compound, symmetry, functional, bulk modulus [GPa]
LaPtIn3, No. 107, MACE-MPA-0 (machine-learned potential), 69